Task: estimate the r²SCAN result for Heusler Rh2CuSn [Fm-3m].
Answer: total magnetic moment per atom 0.0 μB per atom

Task: estimate the r²SCAN result for Be$_{2}$Mo$_{2}$Ta [No. 127].
Answer: O adsorption energy (r2SCAN) -2.74 eV and E$_{ads}$(N) − E$_{ads}$(O) (r2SCAN) 0.054 eV